Compound  Space group  System  Method  Remark  Q$_{eff}$ (E$_{f}$ + E$_{m}$) for diffusion via Ni vacancies, ∥ a, 300 °C [eV]  Apparent a-axis diffusion activation energy at 300 °C, Ni antisite–vacancy complex mechanism, formation plus migration [eV]  Apparent a-axis diffusion activation energy at 300 °C, Si antisite–vacancy complex mechanism, formation plus migration [eV]
nickel monosilicide  No. 62  Ni excess of 0.2 at.%  r²SCAN + dilute-defect thermodynamics  this method missed its lab check on diffusion in compounds; a lower path may exist  4.76  2.10  8.50